Calculated properties

With HSE, we obtain for the Ba_K defect in monoclinic K1 Na1 O6 Ru2 (C2/c) (1 in every 4 substituted) (remark: not the ground state) a theoretical widest gap near the Fermi level of 1.181 eV, a theoretical gap between filled and empty levels of 1.181 eV and a largest spin moment on one atom of 0.504 μB.

With HSE, we obtain for the (110) surface of Ti6C5 (C2/m) (4.4 Å film) a theoretical band gap of 0.00 eV.

Calculations on monoclinic As2 Ge1 Hg2 P2 Sn1 (C2) with BEEF-vdW yield an energy of mixing from Hg2SnGeAs4 and Hg2SnGeP4 in the I-4 structure of 7.298 meV/atom.

Calculations on the (010) surface of MnFe2Ni3 (Amm2) (6.9 Å film) with GGA-PBEsol yield a net moment of 1.72 μB per atom.

Calculations on the Ca_Hg defect in tiemannite (HgSe) (1 in every 16 substituted) with r²SCAN yield a lattice constant a of 6.207 Å, a mean distance from the doped site to its 4 nearest neighbours of 2.823 Å and a change in volume per atom of 1.161 %.

With GGA-PBEsol, we obtain for the (001) surface of Na2TiO3 (C2/c) (10.0 Å film) an ionization potential of 5.06 eV.

Calculations on CsRb2TaS2Se2 (Fmm2) with MACE-MPA-0 (machine-learned potential) yield a bulk modulus of 15 GPa.

Calculations on the (001) surface of YScSi (I4/mmm) (7.6 Å film) with PET-OMat-S (machine-learned potential) yield a surface energy of 0.73 J/m².

With LDA, we obtain for a (11-20)-oriented surface of rhombohedral Cu1 Ni1 Sn6 (R-3) (9.3 Å thick) a theoretical band gap of 0.00 eV.

With r²SCAN+D3(BJ), we obtain for the neutral V_C defect (site 1 of 2) in tetragonal C3 Si5 (I-42m) (cell size N_atoms = 40) a net spin moment of the cell of 2 μB and a largest spin moment on one atom of 0.093 μB.

Calculations on the neutral V_Sc defect (next to 1 As, 2 Bi and 3 Se) in monoclinic As1 Bi1 Sc4 Se2 (P2/m) (cell size N_atoms = 32) with HSE yield a density of states within about 0.4 eV of the Fermi level of 0.306 states/eV per atom.

Calculations on a (100)-oriented surface of orthorhombic Ca2 Cu1 O3 (Immm) (6.5 Å thick) with HSE yield a density of states within about 0.2 eV of the Fermi level of 0.218 states/eV per atom.